Calculated properties

α-GaN, Mn substituting for Ga complexed with B substituting for Ga, charge 0, spin 2, about C1 symmetry, nucleus: Ga with 4 N at 1.95 to 1.96 Å, 3.18 Å from the atom with the most spin by PBEsol on HSE06 geometries (remark: the sign means little, as η is near 1) → ⁶⁹Ga quadrupole coupling constant 2.06 MHz
SiO2 on the polar planes of GaN, O atom (bonded to 1 Cl at 1.73 Å, 1 Si at 1.76 Å and 1 Ga at 2.15 Å; bonded to the added Cl; 1.3 Å into the amorphous SiO2 from the interface at the Ga face (0001) of GaN) at a Ga dangling bond (backed by three N) with added Cl (charge +2; 0.1 Å into the amorphous SiO2 from the interface at the Ga face (0001) of GaN) in a stack by DFT-HSE06 (remark: one small model of the interface; the passivant doesn't stay bonded at the defect; the defect has rebonded away from its first site) → IAO atomic charge of oxygen in the electronic ground state -0.63 e
wurtzite AlN (P6_3mc, hexagonal), Li substituting for Al, charge state 0, S = 1, approximately Cs symmetry by r2SCAN on HSE06 geometries → N↑ − N↓ summed over all Al atoms -0.01 electrons, N↑ − N↓ summed over all Li atoms 0.06 electrons, N↑ − N↓ summed over all N atoms 1.95 electrons
single Al adatom at a B-type step on Al(111) with 50% W in the edge row, at every other site by DFT-PBEsol (remark: the same calculation in r2SCAN+rVV10 missed its lab check on barriers; the added element's arrangement is assumed) → terrace hopping barrier, upper terrace 0.010 eV, Ed for hopping along the lower side of the step edge 0.978 eV, step-edge crossing barrier for a downward hop, referenced to the adatom at the upper edge 0.087 eV, Ehrlich-Schwoebel (ES) barrier, hopping mechanism, as descent saddle minus terrace saddle -0.424 eV